## Nb4In2C3 (space group P-3m1)
r2SCAN+rVV10 results
mass per unit volume: 8.09 g/cm^3
E$_{compound}$ − E$_{competing}$ phases: 5 meV per atom
crystal binding energy relative to isolated atoms: 6.73 eV per atom
DOS at E$_{F}$: 0.28 per eV per atom

## ordered MgCd$_{0.5}$Zn$_{3.5}$TeO$_{8}$ (space group C222$_{1}$, no. 20)
HSE06 results
volume: 11.5 Å³/atom